Simulation summary

formula & space group & case & theory & remark & result \\
\hline
MoC (molybdenum carbide) & No. 187 & W impurity, Δμ$_{i}$ ≤ 0 and vacancy E$_{f}$ ≥ 0 as the only bounds on the rich limits, no limits from other compounds & PBEsol on r2SCAN geometries & not checked against measurements & activation energy for interstitial diffusion at equilibrium under Mo-rich conditions, referenced to the most stable site 12.84 eV; activation energy for interstitial diffusion at equilibrium under C-rich conditions, referenced to the most stable site 13.29 eV \\
Ta$_{4}$N$_{5}$ (tantalum nitride) & No. 87 & Au impurity, Δμ$_{i}$ ≤ 0 and vacancy E$_{f}$ ≥ 0 as the only bounds on the rich limits, no limits from other compounds & r2SCAN & not checked against measurements; a lower, disordered structure isn't counted; this route is in doubt & activation energy for interstitial diffusion at equilibrium under Ta-rich conditions, referenced to the most stable site 7.17 eV; activation energy for interstitial diffusion at equilibrium under N-rich conditions, referenced to the most stable site 6.04 eV \\